DFT results

Formula	Symmetry	System	Method	Remark	Result
bismuth sulphide	-	2D slab, +2% biaxial strain in its plane	PBEsol	-	calculated band gap E_g 1.30 eV
tetragonal barium metatitanate	-	at 4 GPa	optB88-vdW	-	lowest zone-centre optic mode frequency (negative when imaginary) -135.6 cm-1
GaNbS₂Se₂	-	2D slab	r2SCAN	doubtful	EA 5.36 eV
InGaAs2	Cm	-	PET-OMat-S+D3(BJ) (machine-learned potential)	-	total energy with respect to the Cm configuration with 56% unlike-atom pairs 14.57 meV/atom